{"formula": "beta-manganese monoboride (001)", "case": "thickness t = 4.1 Å", "xc": "r2SCAN", "remark": "doubtful", "WF [eV]": 4.6}